{"compound": "Rb3VTeSe3", "space_group": "Pnma", "system": "(011) surface, slab: large", "method": "the study of adsorption in HSE06 (starting from r2SCAN+rVV10's structures)", "hybrid-DFT (HSE06) adsorption energy for *H [eV]": 0.00}
{"compound": "ZnCa3C", "space_group": "Pm-3m, #221", "method": "DFT-r2SCAN", "formation energy per atom [eV/atom]": 0.1}
{"compound": "NaCl-type ZrP", "method": "r2SCAN+rVV10", "net magnetization [μB/atom]": 0.0}
{"compound": "NiPd2GaSi2", "space_group": "Pnma", "method": "DFT-r2SCAN", "formation energy per atom [eV/atom]": -0.5}
{"compound": "PtGe2Te2I2Cl2", "space_group": "P-3m1", "method": "rev-vdW-DF2", "volume per atom [Å^3/atom]": 29}
{"compound": "Na4Cu6Cd2As4S13", "space_group": "I-42m", "system": "(101) surface", "method": "DFT-r2SCAN", "remark": "may be polar", "surface energy [J m⁻²]": 0.4}
{"compound": "gamma-MnSe", "system": "(10-10) facet", "method": "r2SCAN+rVV10", "remark": "about 0.3 eV less on a face of like energy", "E_vac − E_CBM (semilocal DFT) [eV]": 3.99, "ionization potential (semilocal DFT) [eV]": 6.33}
{"compound": "Ba8K4SbAs3O4", "space_group": "Pm, #6", "system": "(121) facet", "method": "HSE06, as a correction to r2SCAN+rVV10", "HSE06 ionization potential of the most stable surface [eV]": 1.96, "EA (HSE06) [eV]": 0.79}
{"compound": "YSbI6", "space_group": "R3, #146", "method": "r2SCAN+rVV10", "crystallographic density D_x [g/cm^3]": 4.82, "decomposition energy (negative if stable) [meV per atom]": 1, "atomisation energy per atom [eV/atom]": 2.98}
{"compound": "PdNi2Nb", "space_group": "I4/mmm, #139", "method": "r2SCAN+rVV10", "formation energy per atom [eV/atom]": -0.3}
{"compound": "CaIn2O4", "space_group": "Fd-3m", "method": "DFT-r2SCAN", "r2SCAN electronic dielectric constant": 3.71}
{"compound": "Sn3Cu2Mn2", "space_group": "Pnma, #62", "method": "DFT-r2SCAN", "shear modulus μ [GPa]": 44, "modulus of elasticity [GPa]": 110}
{"compound": "NbCu3O4", "space_group": "I-42m, #121", "method": "DFT-r2SCAN", "net magnetization [μB/atom]": 0.0}
{"compound": "Nb5As6", "space_group": "P63/mmc, #194", "method": "DFT-r2SCAN", "net magnetization [μB/atom]": 0.0}
{"compound": "Ta5La4PbCs3O21", "space_group": "P1, #1", "method": "DFT-r2SCAN", "bulk modulus K [GPa]": 37}
{"compound": "In10Nb3Ti", "space_group": "Amm2, #38", "method": "DFT-r2SCAN", "shear modulus μ [GPa]": 58, "modulus of elasticity [GPa]": 143}
{"compound": "Mg2Ba2As2S", "space_group": "R-3m, #166", "method": "G0W0 with spin-orbit coupling", "computed band gap E_g [eV]": 2.2}
{"compound": "clinopyroxene ZnCaGe2O6", "method": "DFT-HSE06", "computed band gap E_g [eV]": 4.5}
{"compound": "CaBaSiO4", "space_group": "Pnma, #62", "method": "DFT-HSE06", "computed smallest valence-to-conduction band separation at the same k-point [eV]": 6.46}
{"compound": "Be2Fe5Ta3", "space_group": "P4/mbm, #127", "system": "(100) facet", "method": "RPBE", "H adsorption energy (RPBE) [eV]": -0.64, "N adsorption energy (RPBE) [eV]": -1.50, "hydrogen adsorption energy minus nitrogen adsorption energy calculated with the RPBE functional [eV]": 0.86}
{"compound": "Hf2N2Te", "space_group": "P-3m1, #164", "method": "DFT-r2SCAN", "formation energy per atom [eV/atom]": -1.6}
{"compound": "Hf5Ca12GeO24", "space_group": "P2/m, #10", "system": "(131) facet", "method": "DFT-r2SCAN", "surface energy [J m⁻²]": 1.1}
{"compound": "CdAg2GeTeSe3", "space_group": "Cm, #8", "method": "DFT-HSE06", "computed smallest valence-to-conduction band separation at the same k-point [eV]": 0.70, "computed band gap with SOC [eV]": 0.62}
{"compound": "Chevrel-phase Mo3S4", "system": "neutral S vacancy (VS)", "method": "DFT-r2SCAN", "net magnetic moment of the vacancy supercell relative to the pristine supercell [μB]": 0.00}
{"compound": "In7As5Te3", "space_group": "Cc, #9", "method": "r2SCAN+rVV10", "crystallographic density D_x [g/cm^3]": 5.64, "decomposition energy (negative if stable) [meV per atom]": 4, "atomisation energy per atom [eV/atom]": 3.13}
{"compound": "Y2O2Se", "space_group": "P-3m1, #164", "method": "DD-r2SCANH with spin-orbit coupling", "lowest direct band-to-band transition energy minus band gap in DD-r2SCANH [eV]": 0.23}
{"compound": "K2Si4O9 wadeite", "system": "(11-22) facet", "method": "DFT-r2SCAN", "remark": "perhaps lowered by a distortion", "surface energy [J m⁻²]": 1.4}
{"compound": "Lu17Al15O48", "space_group": "P-1", "method": "DFT-HSE06", "computed band gap with SOC [eV]": 7.35}
{"compound": "NbO2Cl", "space_group": "P4/n, #85", "system": "(120) facet", "method": "DFT-r2SCAN", "surface energy [J m⁻²]": 0.3}
{"compound": "PrCuGeH", "space_group": "P-3m1", "method": "DFT-r2SCAN", "remark": "4f levels left out", "computed band gap E_g [eV]": 0.0}
{"compound": "Ga2Mg2Te2S3", "space_group": "P-3m1, #164", "system": "Li-for-Mg substitution (LiMg)", "method": "r2SCAN+rVV10, against HSE06's band edges", "depth of the defect's deepest level from the nearer band edge [eV]": 0.19, "acceptor CTL w.r.t. VBM [eV]": 0.19, "classical carrier capture barrier ΔE_b [eV]": 0.79, "acceptor PL peak energy [eV]": 1.32}
{"compound": "GeSi", "space_group": "P-3m1, #164", "system": "(10-10) facet", "method": "DFT-r2SCAN", "surface energy [J m⁻²]": 1.1}